Calculated properties

Task: estimate the r2SCAN+rVV10//rev-vdW-DF2 result for the reaction MoCp(CO)2(NO)* + O* → MoCp(CO)(NO)* + CO2* on Mo(111) (remark: this method puts whole depositions too far uphill).
Answer: ΔE of reaction with adsorbates at infinite separation 0.37 eV

Task: estimate the r2SCAN+rVV10//rev-vdW-DF2 result for the reaction Ru(cyclo[CH2CHCHCHCHCH])* → Ru* + cyclo[CH2CHCHCHCHCH]* on Ru(0001) precovered with 9.8 O per nm² (1.02 nm² cell) (remark: this method puts whole depositions too far uphill; the layer rearranges into a higher form than its reference, and a lower one may exist; an adsorbed state may be short-lived).
Answer: ΔE of reaction with adsorbates at infinite separation 0.72 eV